bare molybdenum (110) substrate, band of the Mo-C stretch of C bonded to three Mo, O and Ru (one mode per cell) at the reacting site after the step Ru(dmbd)(CO)3 → Ru(dmbd)(CO)2* + CO* (dmbd = 2,3-dimethylbutadiene), cell area 1.1 nm² by rev-vdW-DF2 (remark: not checked against measurements; the product may have lower forms) → infrared intensity (per cell, field normal to the surface) 1.0 km/mol